Calculated properties

According to r2SCAN, H at the coincidence interface of Cu(111) with N-terminated WC-type TaN(0001) (one solute atom per 0.66 nm², matched at 4:3 surface cells, rotated by 30°, TaN strained by -0.6% and -0.6%) (remark: not checked against measurements; an idealized interface, with no sites tried inside the TaN) has an E_seg,min (from a bulk Cu interstitial site, negative if bound) of -0.56 eV.